Computed values

compound	symmetry	system	theory	remark	result
W adatom on a pseudomorphic monolayer of Pd on W(110)	-	-	RPBE	not checked against measurements; the added element's arrangement is assumed	hopping diffusion barrier in the easiest direction 0.668 eV; barrier for exchange with a surface atom 0.346 eV
ZrO<sub>2</sub>:(Ba,Nb) in the polar Pca2₁ phase, on 3.12% and 6.25% of cation sites respectively	-	0 GPa, Zr<sub>29</sub>Nb<sub>2</sub>BaO<sub>64</sub> quasirandom supercell, single configuration, single domain, 1-axis on the long axis, 3-axis on the polarization vector as defined from cubic fluorite	LDA	not checked against measurements	piezoelectric constant d33 -4.0 pm/V; piezoelectric constant d31 -1.6 pm/V; piezoelectric constant d32 -2.9 pm/V; piezoelectric constant d15 -1.9 pm/V; piezoelectric constant d24 10.7 pm/V; piezoelectric constant d33,f of a clamped film (along c) -5.66 pm/V
solid In(iPr-guan)(NMe2)2	-	molecular solid, space group: P21/c, formula units per primitive cell: 4, packing: hypothetical, from the Ga analog	r²SCAN+rVV10//rev-vdW-DF2	the same calculation in rev-vdW-DF2 missed its lab check on differences between like compounds; the real compound may be bridged, and far less volatile	static sublimation energy (no vibrations) 123.6 kJ/mol; sublimation enthalpy at 298 K (estimated as the static energy minus 2RT) 118.6 kJ/mol
SiCl<sub>2</sub>(ads) → SiCl(ads) + Cl(ads) on the Rh(211) surface	-	-	r²SCAN+rVV10//rev-vdW-DF2	not checked against measurements; the slab's lower magnetic state isn't used	reaction energy (each species adsorbed separately) -1.34 eV
copper	Fm-3m, cubic	free-standing wire, 0.48 nm across and running along [111],, 10 atoms per unit cell, T = 300 K, transport along the wire axis	RPBE on rescaled r²SCAN geometries	not checked against measurements; partly reconstructed from the ideal cut	ballistic conductance (Fermi level shifted by -0.2 eV) 3.00 G₀; ballistic conductance (Fermi level shifted by -0.1 eV) 3.00 G₀; ballistic conductance (Fermi level shifted by +0.1 eV) 3.00 G₀; ballistic conductance (Fermi level shifted by +0.2 eV) 2.95 G₀
amorphous In-Ga-Zn oxide (In:Ga:Zn = 10:1:1)	-	In atom (bonded to 6 O; 3.66 Å from the defect) at interstitial H (charge -1; as a hydroxyl; nearest metals In at 2.5 Å, In at 2.6 Å, In at 2.8 Å, In at 2.8 Å and Zn at 3.4 Å)	LAK on r²SCAN geometries	such values missed their lab check, which had only other elements; a learned potential made the glass; it may ionize in a larger cell; metals trap two of the electrons, and in HSE06 such forms are almost never as stable as charge +1; the sign means little, as η is near 1	quadrupole coupling C_Q of ¹¹⁵In -200 MHz
Al<sub>0.75</sub>Sc<sub>0.25</sub>N:Y (8.33 cat%), layered hexagonal structure with the layers fixed flat	-	epitaxially strained to the (0001) plane of the wurtzite phase at -1% biaxial strain, single Al<sub>32</sub>Sc<sub>12</sub>Y<sub>4</sub>N<sub>48</sub> SQS	r²SCAN+rVV10	-	mean Bader charge of Al 2.51 e; mean Bader charge of Y 1.92 e; mean Bader charge of Sc 1.85 e; mean Bader charge of N -2.30 e
a-SiOCN containing 11 at.% H (Si<sub>40</sub>O<sub>40</sub>N<sub>18</sub>C<sub>10</sub>H<sub>14</sub> cell)	-	reaction Si-O + H2O → Si-OH + H-O of one molecule with one Si-O bond, at one 1.66 Å bond picked as typical, with the attacked Si bonded to 2 O, 1 N and 1 C, and the leaving O to 2 Si at an angle of 120° to the bond, at the transition state	r²SCAN+rVV10	the glass is a bond-switching model; the attacked bond doesn't fully break	imaginary wavenumber with the rest of the glass held still 950 cm-1; distance from the attacked Si to the leaving O 1.83 Å; distance from the attacked Si to the molecule's O 1.79 Å; distance from the molecule's O to the transferred H 1.33 Å; distance from the leaving O to the transferred H 1.13 Å
few-layer WS<sub>2</sub> (N = 4, stacking order AbA BcB CbC BaB)	-	site letters run upward through the stack, cations lowercase and anions uppercase	rev-vdW-DF2 with spin-orbit coupling	not checked against measurements	mean electrostatic potential at layer 2's atoms minus layer 1's (from the bottom) -51.8 mV; mean electrostatic potential at layer 3's atoms minus layer 2's (from the bottom) -0.7 mV; mean electrostatic potential at layer 4's atoms minus layer 3's (from the bottom) -67.7 mV
CCCHCHCC on Al/Ni-terminated NiAl(110)	-	-	rev-vdW-DF2	-	net Bader charge on the adsorbate -2.67 e; work function change on adsorption (one adsorbate per 0.94 nm²) -0.52 eV; highest harmonic wavenumber of the adsorbate 3054 cm-1
low quartz (silica)	-	V<sub>Si</sub>–S<sub>O</sub> center, charge 0, atom: O with 1 S at 1.62 Å and 1 Si at 1.69 Å, 1.5 Å from the defect	HSE06 ΔSCF on r²SCAN geometries	such values missed their lab check	core-level O 1s binding-energy shift (relative to the perfect crystal) 0.95 eV
monoclinic zirconia	-	H<sub>i</sub>–F<sub>O</sub> center, charge 0, at a 3-fold site of O, C1 symmetry, atom: the defect's F, with 1 H, 3 Zr and 5 O as neighbours	r2SCAN	-	single-atom (Einstein) wavenumber (stiffest axis, with all other atoms held) 438 cm-1; single-atom (Einstein) wavenumber (middle axis, with all other atoms held) 333 cm-1; single-atom (Einstein) wavenumber (softest axis, with all other atoms held) 271 cm-1
wurtzite-type AlN with calcium substituted on 33.3% and tantalum on 16.7% of the cation sites	-	zero stress, single Al<sub>24</sub>Ca<sub>16</sub>Ta<sub>8</sub>N<sub>48</sub> SQS, monodomain state	PBEsol	the same calculation in r2SCAN+rVV10 missed its lab check; uncertain, as one strain is very soft	piezoelectric constant d31 -13.7 pm/V; piezoelectric constant d15 -4.1 pm/V
amorphous multicomponent oxide with In, Ga and Zn cations in a mole ratio of 1:1:4	-	O atom (bonded to 4 Zn; 3.62 Å from the defect) at an O vacancy holding two H (charge +2; as one H on metal and a hydroxyl; the missing O was bonded to 2 Ga and 1 Zn; nearest metals Ga at 1.8 Å, Zn at 1.9 Å, Ga at 2.0 Å, Ga at 3.2 Å and Ga at 3.4 Å)	r2SCAN	such values missed their lab check; a learned potential made the glass	quadrupole coupling C_Q of ¹⁷O 2.77 MHz; field-gradient asymmetry η 0.87
interstitial O<sub>2</sub> molecule in a-InGaO with In:Ga = 2:1	-	charge -2, as a peroxide ion, with O bonded to Ga at 1.90 Å, In at 2.32 Å, and O bonded to Ga at 1.87 Å, In at 2.33 Å	r2SCAN	a learned potential made the glass	O-O bond length 1.462 Å; highest harmonic wavenumber of the defect's atoms, with the host held 897 cm-1; mean Bader charge of that O -0.71 e
pair of Ru(0001) electrodes separated by amorphous Al<sub>2</sub>O<sub>3</sub>	-	O atom (bonded to 1 Al at 1.75 Å and 3 Ru at 2.07 to 2.23 Å; 1.5 Å outside the electrode's outer plane) in a stack	PBEsol ΔSCF on r²SCAN geometries	atoms' shifts narrowly missed their lab check; one small model of the interface; the stack has a lower, rebuilt form; the shift's zero is unsure by a few tenths of an eV	core-level O 1s binding-energy shift (relative to the mean line 3 to 5.5 Å from the metal in the amorphous Al2O3) -0.65 eV; initial-state part of the O 1s shift (relative to the mean line 3 to 5.5 Å from the metal in the amorphous Al2O3) 1.12 eV; final-state (screening) part of the O 1s shift (relative to the mean line 3 to 5.5 Å from the metal in the amorphous Al2O3) -1.77 eV
amorphous In-Zn oxide (In:Zn = 2:1)	-	Zn atom (neighbours O at 1.93, 1.94 and 2.02 Å; H at 1.56 Å; nearest metal Zn at 2.75 Å; 1.56 Å from the defect) at an O vacancy holding one H (charge -1; as H on metal; the missing O was bonded to 3 In and 1 Zn; nearest metals In at 1.8 Å, In at 2.0 Å, Zn at 2.1 Å, In at 3.2 Å and In at 3.4 Å)	HSE06 on r²SCAN geometries	such values missed their lab check; a learned potential made the glass; it may ionize in a larger cell; metals trap two of the electrons, and in HSE06 such forms are almost never as stable as charge +1; includes a lasting rearrangement of the glass	quadrupole coupling C_Q of ⁶⁷Zn 21.8 MHz; field-gradient asymmetry η 0.56
zinc-blende indium arsenide	-	Ta<sub>i</sub> center	r²SCAN+rVV10 with HSE06 band edges	a lower state may be missing; this method missed its lab check	highest stable charge 4 e; lowest stable charge 0.00 e
thermal ALD of RuSi on Ru/Si-terminated CsCl-type RuSi(110) from RuCp2, then SiH4, then H2	-	doses: 10 Pa for 2 s then 100 Pa for 10 s then 100 Pa for 10 s, with 5 s purges	a mean-field microkinetic model on RPBE//rev-vdW-DF2 (worse than guessing on published processes)	this model missed its lab check; growth from the precursor alone may be false; the model has no sink for the precursor's carbon, so any that stays limits growth; no growth of RuSi; that may be false, as this functional puts deposition too far uphill	net Ru growth per cycle (100 °C) 0.00 atoms/nm²; net Si growth per cycle (100 °C) 0.00 atoms/nm²; net Ru growth per cycle (200 °C) 0.00 atoms/nm²; net Si growth per cycle (200 °C) 0.00 atoms/nm²; net Ru growth per cycle (300 °C) 0.00 atoms/nm²; net Si growth per cycle (300 °C) 0.00 atoms/nm²
the gas-phase ion-pair formation e⁻ + MoCl4(OMe) → MoCl4⁻ + OCH3⁺ (rearranged) + e⁻	-	-	ωB97M-V//ωB97X-D3(BJ)	not checked against measurements; far from the other functionals	thermochemical threshold energy at 0 K 6.36 eV
aqueous cleavage of the Si-O bond of SiF2-O in the ring SiF2O(SiH2O)4 (a cluster model of SiO2) by HF2⁻	-	with 3 extra explicit water molecules and 1 M etchant, via an associative route	ωB97M-V/C-PCM//B3LYP-D4	this method missed its lab check; the change with temperature is unreliable	log10 of the Eyring rate per bond in s⁻¹ (80 °C, 1 mol/L of etchant) 6.9
side-chain bond scission in cyclo[C(C(CH<sub>2</sub>)<sub>2</sub>)CCHC(CH<sub>3</sub>)CHCH]* to form cyclo[C(C(CH)(CH<sub>2</sub>))CCHC(CH<sub>3</sub>)CHCH]* and H* on Ru(10-15)	-	-	harmonic transition-state theory on rev-vdW-DF2	this method missed its lab check on barriers	log10 of the forward rate constant in s⁻¹ (200 °C) 9.4; log10 of the forward rate constant in s⁻¹ (300 °C) 10.1; log10 of the forward rate constant in s⁻¹ (400 °C) 10.6; log10 of the backward rate constant in s⁻¹ (300 °C, per site at unit coverages) 5.8
bond scission in Al(CH<sub>3</sub>)<sub>2</sub>ClI* forming Al(CH<sub>3</sub>)<sub>2</sub>Cl* + I* on Al-terminated θ-CuAl<sub>2</sub>(001) after preadsorption of 8.2 Cl atoms nm⁻²	-	1.46 nm² surface supercell	rev-vdW-DF2	this method missed its lab check on clean surfaces' barriers; the surface itself rearranges; the layer rearranges into a higher form than its reference, and a lower one may exist; only an estimate, as no saddle converged	activation barrier from the adsorbed reactant 0.36 eV; reverse activation barrier from the separately adsorbed products 0.31 eV
alpha-Al2O3	R-3c	vacancy of O, charge -1, spin 1/2, about C1 symmetry, nucleus: O with 3 Al at 1.78 to 1.87 Å, 4.47 Å from the atom with the most spin	r²SCAN on HSE06 geometries	this charge is never the stable one	quadrupole coupling eQVzz/h of ¹⁷O 2.38 MHz; net spin on the atom (in its Voronoi cell) 0.057 electrons